DFT results

DFT (r2SCAN) run on Si (Fd-3m), ordered alloy with B on 1 of 8 Si sites, neutral Si7B cell of symmetry P-43m, in shear on (111) along [11-2], other stresses relaxed (remark: on a coarse k-mesh that may miss the band edges) finished: HOMO–LUMO gap at the maximum r2SCAN stress (zero if the dopant introduces carriers) = 0.00 eV